ordered Ge0.5Si0.5O2 (space group I-4), uniaxial ε_[100] = -3%, ε_⊥ = 0
functional: rigid-ion Morse (force field)
remark: doubtful
elastic strain energy: 8.026 meV atom⁻¹
uniaxial stress (+ tensile, − compressive): -3.498 GPa

Nd2O2Se (space group P-3m1), +2% equibiaxial strain in (0001), other strain components zero
functional: PET-OMat-S (machine-learned potential)
elastic strain energy: 10.79 meV atom⁻¹
direction-averaged in-plane stress σ_ip (positive for tension): 4.134 GPa

ordered Ge0.5Si2.5N4 (space group Pm), uniaxial ε_[001] = -2.25%, ε_⊥ = 0
functional: GGA-PBE
remark: doubtful
elastic strain energy: 6.896 meV atom⁻¹

NbTi5O12 (space group C2/m), under biaxial strain of -2.4% in the (001) plane
functional: GFN1-xTB (tight binding)
elastic strain energy: 10.16 meV atom⁻¹
direction-averaged in-plane stress σ_ip (positive for tension): -7.550 GPa